crystal & case & theory & remark & smallest bond length d(Ir–Ir) [Å] & maximum Ir–Ir bond length [Å] & shortest Ir–C_ads bond distance [Å] & length of the longest iridium–carbon bond to the adsorbed species [Å] \\
\hline
Ir(111)-(2×2) with 0.25 ML of O in fcc sites & surface Ir atom (bonded to 9 Ir, and to 2 C of the adsorbate; 1.0 Å below the adsorbate-free surface's top heavy atom) beside intact adsorbed CpH, areal coverage of 0.98 per square nanometer & r2SCAN+rVV10 & a bond of the surface opens & 2.70 & 2.90 & 2.20 & 2.25 \\